ordered NbSe₀.₅S₁.₅ (P3̄m1, #164)
functional: GGA-PBEsol
formation energy from the elements: -1.03 eV per atom

CsRb₂Ag₃Sb₂ (R3m, #160)
functional: r2SCAN+rVV10
formation energy from the elements: -0.38 eV per atom

Lu₃ScPd₄ (Im3̄m, #229)
functional: GGA-PBEsol
volume per atom: 18.9 Å3/atom

Ba₆B₁₄O₂₇ (C2, #5)
functional: r²SCAN
crystallographic density Dx: 3.61 g cm⁻³
signed distance to the hull of all other phases (positive above): 31 meV atom⁻¹
cohesion energy: 6.58 eV per atom

BiThO₃(IO₃) (Pca2₁, #29)
functional: r2SCAN, of the electrons alone, at long wavelengths
refractive index anisotropy (Δn): 0.083
real part of the refractive index: 2.252

Bi₄SiTe₅ (I4/m, #87)
functional: r²SCAN
volume per atom: 32.0 Å3/atom

LiBaAuBiAs (P4/nmm, #129)
functional: r²SCAN
net spin moment: 0.00 μB/atom

ZnAl₂S₄ (Fd3̄m, #227)
functional: r2SCAN+rVV10, averaged at 300 K
average hole effective mass: 0.73 m₀